formula & symmetry & system & method & result \\
\hline
cubic AlCa3O & Pm-3m & - & DFT-PBEsol & lowest optical phonon frequency at Γ (imaginary shown as negative) 147.6 1/cm \\
tetragonal InNaTe2 & I4/mcm & - & DFT-PBEsol & lowest optical phonon frequency at Γ (imaginary shown as negative) 45.59 1/cm \\
tetragonal BeZnSi2As4 & I-4 & - & DFT-r2SCAN & lowest optical phonon frequency at Γ (imaginary shown as negative) 102.0 1/cm; mean κ_lat (T = 300 K) 38.24 W/m-K; κ_L (⊥ c, 300 K) 38.68 W/m-K; κ_L,c(300 K) 37.37 W/m-K; isotropic average of the lattice thermal conductivity tensor at 300 K in the absence of isotopic disorder 40.03 W/m-K \\
rhombohedral Bi2Ru3Ti2 & R3m & - & DFT-HSE06 & lowest optical phonon frequency at Γ (imaginary shown as negative) 93.33 1/cm \\
monoclinic SnGe5P6 & Cm & at 3 GPa & r2SCAN+D3(BJ) & lowest optical phonon frequency at Γ (imaginary shown as negative) 68.43 1/cm \\
orthorhombic CuIrTa & Imm2 & - & DFT-HSE06 & lowest optical phonon frequency at Γ (imaginary shown as negative) 110.4 1/cm \\
rhombohedral AlCuTe2 & R3m & +1.5% uniaxial strain along [1-100] & DFT-HSE06 & lowest optical phonon frequency at Γ (imaginary shown as negative) 42.21 1/cm \\
hexagonal InPd2Sr & P6_3/mmc & - & DFT-HSE06 & lowest optical phonon frequency at Γ (imaginary shown as negative) 35.84 1/cm \\
monoclinic ordered Cd0.25Hg0.75S0.25Se0.25Te0.5 & Cm & - & Stillinger-Weber (force field) & lowest optical phonon frequency at Γ (imaginary shown as negative) 61.31 1/cm \\
cubic ZrCaF6 & - & - & DFT-r2SCAN & lowest optical phonon frequency at Γ (imaginary shown as negative) 17.96 1/cm; average high-frequency dielectric constant 1.898; mean long-wavelength refractive index 1.378; double refraction (n_e − n_o) 0.000 \\
hexagonal RhLi & P-6m2 & - & MACE-MPA-0 (machine-learned potential) & lowest optical phonon frequency at Γ (imaginary shown as negative) 148.6 1/cm \\
monoclinic ordered In0.6Ga0.4P0.4As0.6 & C2 & - & PET-MAD-S 1.6 (machine-learned potential) & lowest optical phonon frequency at Γ (imaginary shown as negative) 72.94 1/cm \\
tetragonal InCuSiS4 & I-4 & - & DFT-PBEsol & lowest optical phonon frequency at Γ (imaginary shown as negative) 83.79 1/cm; average high-frequency dielectric constant 7.226; mean κ_lat (T = 300 K) 7.396 W/m-K; κ_L (⊥ c, 300 K) 6.686 W/m-K; κ_L,c(300 K) 8.817 W/m-K; isotropic average of the lattice thermal conductivity tensor at 300 K in the absence of isotopic disorder 7.433 W/m-K \\
α-VIr & Cmmm & - & HSE12s & lowest optical phonon frequency at Γ (imaginary shown as negative) 133.5 1/cm \\
cubic GaRhFeZr & F-43m & +1.5% biaxial strain in the (001) plane & HSEsol & lowest optical phonon frequency at Γ (imaginary shown as negative) 187.6 1/cm \\
tetragonal AlGaZn2Li & I-4m2 & - & PET-MAD-S 1.6 (machine-learned potential) & lowest optical phonon frequency at Γ (imaginary shown as negative) 105.1 1/cm \\